First-principles data

Task: estimate the r²SCAN result for Mg2VN3 [C2/c, monoclinic].
Answer: average volume per atom 9.4 Å^3/atom

Task: estimate the r²SCAN result for TaRh [P4/mmm, tetragonal].
Answer: average volume per atom 15.6 Å^3/atom

Task: estimate the r²SCAN result for Cu15Au4Ge [P4/mmm, tetragonal].
Answer: average volume per atom 12.9 Å^3/atom

Task: estimate the r²SCAN result for CN [R-3m].
Answer: average volume per atom 11.5 Å^3/atom

Q: What does r²SCAN give for CaCu [Cmcm, orthorhombic]?
A: The average volume per atom is 23.6 Å^3/atom.

Task: estimate the HSEsol result for Mg15Cd8ZnTe8Se16 [P1, triclinic].
Answer: average volume per atom 28.4 Å^3/atom

Task: estimate the HSE result for Ag2BeGeS4 [I-42m].
Answer: average volume per atom 19.9 Å^3/atom

Task: estimate the r²SCAN+rVV10 result for CaYBiSe4 [P2/m].
Answer: average volume per atom 28.4 Å^3/atom

Q: What does r²SCAN give for Mg4Mo2O9 [C2/c]?
A: The average volume per atom is 10.6 Å^3/atom.

Task: estimate the r²SCAN+rVV10 result for Y4BiTe3 [R-3m].
Answer: average volume per atom 29.5 Å^3/atom

Task: estimate the HSE06+D3 result for Zr3Pd3Sb4 [I-43d, cubic].
Answer: average volume per atom 19.6 Å^3/atom

Q: What does r²SCAN give for Pd5CdS [P4/mmm, tetragonal]?
A: The average volume per atom is 15.7 Å^3/atom.